Computed values

- Ge2SiSn (#160), +3% equibiaxial strain in (0001), other strain components zero: PET-OMAD-S (machine-learned potential) strain energy E_s 18.39 meV atom⁻¹, direction-averaged in-plane stress σ_ip (positive for tension) 3.749 GPa
- Al3CoCu (#107), biaxial ε_∥ = +2%, (001) plane: DFT (PBEsol) (remark: doubtful) strain energy E_s 4.715 meV atom⁻¹
- TlBiS2 (R-3m), +0.75% biaxial strain in the (0001) plane: PET-OMat-S (machine-learned potential) strain energy E_s 0.566 meV atom⁻¹, direction-averaged in-plane stress σ_ip (positive for tension) 0.449 GPa
- Pb3S2Se (P-3m1), +1.5% uniaxial strain along [0001]: DFT (PBEsol) strain energy E_s 0.948 meV atom⁻¹, axial stress under uniaxial loading (tensile positive) 0.786 GPa
- HfO4Ti (#8), biaxial ε_∥ = +3%, (010) plane: DFT (PBE) strain energy E_s 20.05 meV atom⁻¹, direction-averaged in-plane stress σ_ip (positive for tension) 7.464 GPa
- Ba2BiO6Sc (#123), biaxial ε_∥ = +3%, (001) plane: PET-OMat-S (machine-learned potential) strain energy E_s 21.00 meV atom⁻¹, direction-averaged in-plane stress σ_ip (positive for tension) 6.804 GPa
- C2Cr4SiZn (#187), biaxial ε_∥ = -0.8%, (0001) plane: PET-OMAD-S (machine-learned potential) strain energy E_s 1.382 meV atom⁻¹, direction-averaged in-plane stress σ_ip (positive for tension) -2.684 GPa
- pyrargyrite Ag3S3Sb, biaxial ε_∥ = +2.4%, (0001) plane: PET-OMat-S+D3(BJ) (machine-learned potential) strain energy E_s 1.330 meV atom⁻¹, direction-averaged in-plane stress σ_ip (positive for tension) 0.450 GPa
- Li2NbO6Os (#146), -2.4% equibiaxial strain in (0001), other strain components zero: DFT (PBEsol) (remark: doubtful) strain energy E_s 11.39 meV atom⁻¹, direction-averaged in-plane stress σ_ip (positive for tension) -7.859 GPa
- 4H-SiC (P63mc), +3% uniaxial strain along [0001]: EDIP (force field) strain energy E_s 11.63 meV atom⁻¹, axial stress under uniaxial loading (tensile positive) 12.01 GPa
- O3PdSr2 (#71), +2% uniaxial deformation along [001]: DFT (r2SCAN) strain energy E_s 3.984 meV atom⁻¹, axial stress under uniaxial loading (tensile positive) 4.241 GPa
- Cd2GeO6Sn (#146), biaxial ε_∥ = +0.8%, (0001) plane: MACE-MPA-0 (machine-learned potential) strain energy E_s 1.562 meV atom⁻¹, direction-averaged in-plane stress σ_ip (positive for tension) 2.447 GPa
- double perovskite Cs2AgAsCl6 (Fm-3m), -1.2% uniaxial strain along [001]: PET-MAD-S 1.6 (machine-learned potential) strain energy E_s 0.517 meV atom⁻¹, axial stress under uniaxial loading (tensile positive) -0.487 GPa
- HfS4Ti (#164), biaxial ε_∥ = -1%, (0001) plane: PBE+D3(BJ) strain energy E_s 2.550 meV atom⁻¹, direction-averaged in-plane stress σ_ip (positive for tension) -1.799 GPa
- HfO4Si (#69), +2.4% equibiaxial strain in (100), other strain components zero: MACE-MPA-0 (machine-learned potential) strain energy E_s 17.38 meV atom⁻¹, direction-averaged in-plane stress σ_ip (positive for tension) 4.666 GPa
- BNi4Y (#191), +3.6% equibiaxial strain in (10-10), other strain components zero: PET-OMAD-S (machine-learned potential) strain energy E_s 34.58 meV atom⁻¹, direction-averaged in-plane stress σ_ip (positive for tension) 11.79 GPa
- CNb2S2, 2D sheet, uniaxially strained by +2% along a shortest lattice vector: PET-OMat-S (machine-learned potential) strain energy E_s 4.134 meV atom⁻¹, uniaxial stress (tension positive) 3.499 N/m
- Ag2CO3 (P21/m), -2.4% uniaxial strain along [010], other dimensions held: DFT (PBEsol) strain energy E_s 4.183 meV atom⁻¹, axial stress under uniaxial loading (tensile positive) -4.211 GPa
- C6CrTa3V2 (#12), biaxial ε_∥ = +0.8%, (100) plane: PET-OMat-S (machine-learned potential) strain energy E_s 2.145 meV atom⁻¹, direction-averaged in-plane stress σ_ip (positive for tension) 4.172 GPa
- N2TiZr (#166), biaxial ε_∥ = -1.6%, (0001) plane: SevenNet-l3i5 (machine-learned potential) strain energy E_s 7.271 meV atom⁻¹, direction-averaged in-plane stress σ_ip (positive for tension) -6.779 GPa
- Pb2SSe, sheet, +4% uniaxial strain along a shortest lattice vector, other dimensions held: DFT-LDA strain energy E_s 11.51 meV atom⁻¹, uniaxial stress (tension positive) 2.010 N/m
- GaInSb2 (#156), shear strain of +1.5% between the [11-20] and [1-100] directions: DFT-LDA strain energy E_s 0.471 meV atom⁻¹, shear stress component 0.358 GPa
- MoN2W (#156), biaxial ε_∥ = +0.5%, (0001) plane: PET-MAD-S 1.6 (machine-learned potential) strain energy E_s 0.893 meV atom⁻¹, direction-averaged in-plane stress σ_ip (positive for tension) 2.795 GPa
- Nb2Ti2CN3 (Cmmm), -1.5% uniaxial strain along [001]: PET-OMat-S (machine-learned potential) strain energy E_s 2.729 meV atom⁻¹, axial stress under uniaxial loading (tensile positive) -5.645 GPa
- N2NbTa (#187), +2.4% uniaxial deformation along [1-100]: MACE-MPA-0 (machine-learned potential) strain energy E_s 10.33 meV atom⁻¹, axial stress under uniaxial loading (tensile positive) 12.69 GPa
- CNZr2 (#166), biaxial ε_∥ = +1%, (0001) plane: PET-OMat-S (machine-learned potential) strain energy E_s 3.562 meV atom⁻¹, direction-averaged in-plane stress σ_ip (positive for tension) 4.483 GPa
- KF (Fm-3m), +0.8% biaxial strain in the (001) plane: DFT (r2SCAN) strain energy E_s 0.269 meV atom⁻¹, direction-averaged in-plane stress σ_ip (positive for tension) 0.671 GPa
- GeSi7 (R3m), -1.6% biaxial strain in the (0001) plane: DFT (PBEsol) strain energy E_s 7.107 meV atom⁻¹, direction-averaged in-plane stress σ_ip (positive for tension) -3.568 GPa
- C15 Ir2Sc (#227), +1.6% equibiaxial strain in (110), other strain components zero: MACE-MPA-0 (machine-learned potential) strain energy E_s 12.56 meV atom⁻¹, direction-averaged in-plane stress σ_ip (positive for tension) 7.143 GPa
- As2FePdSe2 (#4), shear strain of +1.5% between the [100] and [010] directions: DFT (PBEsol) strain energy E_s 0.814 meV atom⁻¹, shear stress component 1.043 GPa
- CdMgSSe (#156), -2.4% equibiaxial strain in (10-10), other strain components zero: SevenNet-l3i5 (machine-learned potential) strain energy E_s 10.42 meV atom⁻¹, direction-averaged in-plane stress σ_ip (positive for tension) -2.742 GPa
- O2Si (#15), -2.25% equibiaxial strain in (001), other strain components zero: non-SCC DFTB (tight binding) strain energy E_s 4.060 meV atom⁻¹, direction-averaged in-plane stress σ_ip (positive for tension) -2.091 GPa